| Compound | Case | Method | Remark | log10 uptake rate on Mo(110) minus log10 uptake rate on SiO$_2$ at 150 °C | log10 uptake rate on Mo(110) minus log10 uptake rate on SiO$_2$ at 250 °C |
|---|---|---|---|---|---|
| clean Mo(110) vs. amorphous SiO$_2$ with 4.1 OH/nm² | initial uptake of Mo(C6H6)2 after the inhibitor bis(dimethylamino)dimethylsilane (100 Pa; a full layer wherever it stays), 10 Pa precursor partial pressure | transition-state theory on rev-vdW-DF2//r2SCAN+rVV10 (no better than guessing on published processes) | this method missed its lab check on sticking probabilities; first steps on ideal surfaces, not a film's selectivity; one patch of a glass that a learned potential made; the slab has a lower form; this approach missed its lab check on selectivity; uptake on Mo(110) may be too high; uptake on SiO2 is rough | 5.2 | 3.4 |